Simulation summary

With rev-vdW-DF2, we obtain for SiH3Cl(a) → SiH3(a) + Cl(a) on CoSi(100)-Co/Si (remark: it probably has a faster way to split) a Si-Cl bond length in the transition state (breaking bond) of 2.86 Å, a transition-state imaginary-mode wavenumber with immobile slab atoms, sign dropped of 31 1/cm, a Bader charge on the adsorbate in the transition state (net) of -0.39 e and an E_ZPE(TS) − E_ZPE(IS) of -0.02 eV.
With rev-vdW-DF2, we obtain for the elementary step SiBrCl3* + * → SiBrCl2* + Cl* on C54-TiSi2(111) with Si termination a Si-Cl bond length in the transition state (breaking bond) of 2.19 Å, a transition-state imaginary-mode wavenumber with immobile slab atoms, sign dropped of 77 1/cm, a Bader charge on the adsorbate in the transition state (net) of -0.36 e and an E_ZPE(TS) − E_ZPE(IS) of -0.03 eV.
With rev-vdW-DF2, we obtain for the reaction SiClCH3* → SiCH3* + Cl* on Ni/Si-terminated NiSi(111) a Si-Cl bond length in the transition state (breaking bond) of 2.47 Å, a transition-state imaginary-mode wavenumber with immobile slab atoms, sign dropped of 83 1/cm, a Bader charge on the adsorbate in the transition state (net) of -0.45 e and an E_ZPE(TS) − E_ZPE(IS) of -0.02 eV.
Calculations on the elementary step SiCl3CH3* → SiCl2CH3* + Cl* on the Si-terminated (210) surface of HfSi (cell with b < c < a) with rev-vdW-DF2 yield a Si-Cl bond length in the transition state (breaking bond) of 2.12 Å, a transition-state imaginary-mode wavenumber with immobile slab atoms, sign dropped of 64 1/cm, a Bader charge on the adsorbate in the transition state (net) of -0.16 e and an E_ZPE(TS) − E_ZPE(IS) of -0.02 eV.